[OFR2] In4BiSb3 (I4mm): average DOS within approximately ±0.4 eV of the Fermi level = 0.353 states/eV per atom, alloy formation enthalpy from the P4/nmm parent compounds InBi and InSb = 1.311 meV atom⁻¹
[r2SCAN] Ti2RhSi2 (P4/mbm), neutral antisite silicon on the rhodium sublattice, 30-atom host supercell: average DOS within approximately ±0.4 eV of the Fermi level = 0.603 states/eV per atom
[PET-OMat-S (machine-learned potential)] Ta5WMo6 (Immm), neutral nitrogen in an interstitial position, 24-atom supercell, referenced to the pure elements: defect formation enthalpy ΔH_f = -0.82 eV
[PBEsol] (110) KNa2P surface (Fm-3m), film 7.6 angstroms in thickness: specific surface energy = 0.46 J/m^2
[r2SCAN] (100) BaPdO3 surface (C2/m), film 9.7 angstroms in thickness: EA = 2.17 eV
[r2SCAN] Ti8Si2C3N3 (P-3m1), tin substituting for silicon, with 16.7% tin: average DOS within approximately ±0.4 eV of the Fermi level = 0.323 states/eV per atom
[CHGNet 0.3.0 (machine-learned potential)] (10-10) Ti2Ge surface (P-62m), film 17.9 angstroms in thickness: specific surface energy = 1.32 J/m^2
[r2SCAN+D4] Cd2Zn3S2Se3 (Imm2), In substituting for Zn (next to 2 S and 2 Se), 1 in 9 (remark: doubtful: the moment doesn't fit the electron count, so bands are partly filled on this k-mesh): total spin magnetic moment of the cell = 0.873 μ_B, largest local magnetic moment (spin contribution) = 0.211 μ_B